{"formula": "Sn2GeSi", "sg": "Cm", "xc": "DFT (PBEsol)", "atomic volume [Å^3/atom]": 21.8}
{"formula": "CuSrP", "sg": "P63/mmc", "case": "nickel substituting for copper (NiCu), 25% Ni", "xc": "LAK", "electronic DOS in a window of about ±0.4 eV centered on the Fermi energy [states/eV per atom]": 0.211}
{"formula": "SnGeSe4", "sg": "P-3m1", "case": "aluminum substituting for germanium (AlGe), 1 in 4", "xc": "PBE+D3(BJ)", "lattice parameter a [Å]": 3.756, "cell length c [Å]": 11.40, "average bond length at the dopant site (6 nearest neighbors) [Å]": 2.586, "change in cell volume per atom [%]": -1.987}
{"formula": "Cd2SeS", "sg": "P-4m2", "xc": "PBE+D3", "elastic-constant Debye temperature T_D [K]": 191.6}